TaMnGe in P-62m, (10-10) face, 5.6 Å film by r2SCAN (remark: doubtful) -> specific surface energy 2.3 J/m²
Sn3Ge4C in P3m1, (11-20) surface, 4.0 Å film by PBEsol -> specific surface energy 0.6 J/m²
HfRhNiSn in F-43m, (1 1 0) face, 6.7 Å film by PBEsol -> specific surface energy 1.6 J/m²
AgGeSiP3 in Cm, (0 1 0) face, 5.6 Å film by r2SCAN+SOC (remark: doubtful: it includes the strain energy of another functional's geometry) -> specific surface energy 0.7 J/m²